DFT results

crystal & symmetry & case & method & remark & ⁶¹Ni isotropic hyperfine coupling constant a_iso [MHz] \\
\hline
baddeleyite (ZrO2) & - & Ni-on-Zr substitution, charge +2, spin 1, about C1 symmetry, nucleus: Ni with 6 O at 1.84 to 2.00 Å, part of the defect, 1.92 Å from the atom with the most spin & DD-PBE0 on HSE06 geometries & transition-metal guests' couplings missed their lab check; a lower, rearranged state exists; much of the isotropic part may be the PAW potential's error; the orbital term is left out, and may be large & 8.79 \\
zircon-type HfSiO4 & - & Ni-on-Hf substitution, charge 0, spin 1, about C1 symmetry, nucleus: Ni with 6 O at 2.02 to 2.21 Å, part of the defect and with the most spin & HSE06 & transition-metal guests' couplings missed their lab check; much of the isotropic part may be the PAW potential's error; the orbital term is left out, and may be large & 73.0 \\
Si2N2O & Cmc21 & Ni on Si's site, charge +1, spin 5/2, about C1 symmetry, nucleus: Ni with 1 O at 1.75 Å and 3 N at 1.85 to 1.89 Å, part of the defect and with the most spin & r2SCAN on HSE06 geometries & transition-metal guests' couplings missed their lab check; much of the isotropic part may be the PAW potential's error; the orbital term is left out, and may be large & 41.8 \\